## NaAsCO (R-3)
HISS+SOC results
computed band gap E_g: 2.84 eV

## ZrScRh10 (No. 12)
r²SCAN+SOC results
computed band gap E_g: 0.00 eV

## Cu2Co (No. 164)
hybrid DFT (HSE06) results
computed band gap E_g: 0.00 eV

## Si2ZrTiO8 (No. 35)
DSH results
computed band gap E_g: 4.71 eV

## Cd2HgZnSe4 (No. 115)
DD-r²SCANH results
computed band gap E_g: 1.33 eV

## Ta2IrCo5 (No. 38)
r²SCAN+rVV10 results
computed band gap E_g: 0.00 eV

## Ga4CO4 (No. 82), +1.5% [110] uniaxial strain, lateral dimensions fixed
hybrid DFT (HSE06) results
computed band gap E_g: 3.43 eV

## cubic diamond (carbon), under uniaxial strain of +2.4% in the [111] direction
DFT (r2SCAN) results
computed band gap E_g: 4.28 eV
measured: unstrained C (diamond, Fd-3m): band gap 5.6 eV (0 K)

## NaLiAgAs (F-43m)
PBEsol+D3(BJ) results
computed band gap E_g: 0.00 eV

## barium yttrium oxide (No. 227), biaxial ε_∥ = +2.25%, (110) plane
DFT (PBEsol) results
computed band gap E_g: 3.25 eV

## Sc3YO6 (R-3)
r²SCAN+D3(BJ) results
computed band gap E_g: 4.64 eV

## Sc2Se2Te (No. 71)
rev-vdW-DF2 results
computed band gap E_g: 0.47 eV

## LiHfIrSn (No. 216)
DFT-LDA results
computed band gap E_g: 1.79 eV

## Na2HgSiS4 (I-42m), -4.5% uniaxial strain along [110], other dimensions held
SCAN results
computed band gap E_g: 1.64 eV

## MgCN2 (R-3m)
DFT (PBEsol) results
computed band gap E_g: 3.64 eV

## In3P2Sb (No. 119)
r²SCAN+D3(BJ) results
computed band gap E_g: 0.30 eV